- ordered AlP₀.₂₅As₀.₇₅ (Pmn2₁), neutral As monovacancy (site 3 of 3), 32-atom cell: r2SCAN+D3(BJ) (remark: doubtful) calculated maximum gap around the Fermi energy 0.523 eV
- Pd₄Lu₃ (R3̄), neutral Lu monovacancy, 28-atom cell, Lu-rich: DFT (r2SCAN) E_form 3.15 eV
- orthorhombic beryllium silicon nitride, Re dopant on a Si site, 1 in 8: DSH calculated E_LUMO − E_HOMO 2.860 eV, net μ_spin per cell 1 μ_B, largest on-site spin moment 0.526 μ_B
- Sn₆AgAu₂Pd₃ (C2/m): PET-OMat-S (machine-learned potential) formation enthalpy -0.32 eV per atom